DFT results

When ordered MoVS1.5Te2.5 (space group P3m1, no. 156) is calculated with SOGGA, the electronic DOS in a window of about ±0.4 eV centered on the Fermi energy is 0.380 states/eV per atom, the spin polarization near the Fermi level is -19.56 % and the largest local magnetic moment (spin contribution) is 0.863 Bohr magnetons.